DFT results

When a (11-20)-oriented GaAlNP surface [R3m, no. 160] (film 8.7 angstroms in thickness) is calculated with PBE, the average nearest-neighbor distance ⟨d_NN⟩ is 1.954 angstrom, the z_max − z_min of the slab's atomic positions is 7.773 angstrom and the min. internuclear distance is 1.736 angstrom.
When ScTaO4 [Cmmm, no. 65] is calculated with PBEsol, the lattice constant a is 6.648 angstrom, the unit-cell parameter b is 6.844 angstrom, the c is 3.107 angstrom, the ρ_calc is 6.810 g/cm^3, the average nearest-neighbor distance ⟨d_NN⟩ is 1.994 angstrom and the min. internuclear distance is 1.956 angstrom.
When the (11-20) surface of Hf2N2S [P63/mmc] (3.6 Å film) is calculated with PBE, the valence band maximum below the vacuum level is 5.7 eV.
When a (111)-cut slab of NiAs2 (around 10 angstroms thick, outermost arsenic swapped out for antimony) is calculated with LDA, the density of states within about 0.2 eV of the Fermi energy is 0.603 states/eV per atom.
When a (11-20)-oriented Sn3SSeTe surface [P3m1, no. 156] (film 6.4 angstroms in thickness) is calculated with PBEsol, the surface energy is 0.4 J m⁻².
When the neutral O vacancy (VO) (next to 2 Hf) in Ba2HfZrO6 [P4/mmm, no. 123] (30-atom cell, μ_i = μ_i(pure element)) is calculated with PBE (remark: doubtful: it includes the strain energy of another functional's geometry), the energy of formation is 6.7 eV.
When a Bi substitutional on W (BiW) in Ta2WMo2C5 [P3m1, no. 156] (1-in-4 replacement) is calculated with vdW-DF-cx (remark: doubtful: it includes the strain energy of another functional's geometry), the ΔE_sub is 7.7 eV.
When a Cd substitutional on In (CdIn) (next to 6 Sb) in InSb [Cmcm, no. 63] (1-in-12 replacement) is calculated with r²SCAN+SOC (remark: doubtful: it includes the strain energy of another functional's geometry), the ΔE_sub is 0.2 eV.
When Fe3Sn [P6_3/mmc, no. 194] is calculated with PBEsol, the calculated VBM–CBM gap is 0.0 eV.
When a Si substitutional on P (SiP) (site 1 of 2) in Pb2Ti2P3F3 [P2/m, no. 10] (1-in-9 replacement) is calculated with LDA, the ΔE_sub is 1.2 eV.
When NiAl4 [I4/m, no. 87] is calculated with MACE-MPA-0 (machine-learned potential), the formation energy from the elements is -0.2 eV per atom.
We ran rSCAN on VFe [R-3m, no. 166] (remark: doubtful) and found that its density of states within about 0.4 eV of the Fermi energy is 0.825 states/eV per atom, its electron spin polarization in an energy window around E_F is 23.08 % and its highest spin moment of any atom is 2.386 μ_B. In the lab, VFe (Pm-3m) shows an ordered moment of 0.9 μB (for Fe, ordered alloy, sublattice average, slight atomic disorder, neutron diffraction).
We ran PBE on Ta3MoCo2 [Fmm2, no. 42] and found that its average volume per atom is 15 A^3/atom.
When a (001)-oriented body-centered cubic Ta surface (film 5.0 angstroms in thickness) is calculated with PBEsol, the density of states within about 0.2 eV of the Fermi energy is 0.773 states/eV per atom.
When a Fe substitutional on Pd (FePd) in Pd2PtNi5 [P4/mmm, no. 123] (doped with 12.5% iron) is calculated with PBEsol, the lattice constant a is 5.219 angstrom, the c is 3.540 angstrom, the average of the 12 shortest interatomic distances from the doping site is 2.529 angstrom and the change in average atomic volume is -0.810 %.
We ran PET-OMat-S (machine-learned potential) on a neutral Ga vacancy (site 2 of 2) in InGa2Al3N6 [Cm] (36-atom cell, from the pure elements) and found that its energy of formation is 6.9 eV.